Simulation summary

HSE06-D3//r²SCAN+rVV10 gives MeSO3H adsorbed on hydroxylated monoclinic HfO2(-111), with 2.3 terminal OH and 2.3 bridging OH per nm² (coverage 0.76 per nm², reacted: split into CH3SO3 (on Hf) and H (on O), 1 O-H bond opened) (remark: not checked against measurements; other products may be lower) a reactive chemisorption energy, gas-phase reference (negative = exothermic) of -2.62 eV.